With PET-OMat-S+D3(BJ) (machine-learned potential), we obtain for Ga6In6S6TeSe5 (P31m, No. 157) an incompressibility of 29 GPa.
When CdTe (F-43m) is measured, the bulk modulus is 42.5 GPa (zincblende, ultrasonic). Calculations on zinc-blende CdTe (F-43m) with PBEsol yield an incompressibility of 41 GPa.
Calculations on Zn2HgCd2Se3S2 (Cm, No. 8) with Stillinger-Weber (force field) yield an incompressibility of 66 GPa.
With MACE-MPA-0+D3(BJ) (machine-learned potential), we obtain for MoWS2Se2 (Pm, No. 6) an incompressibility of 69 GPa.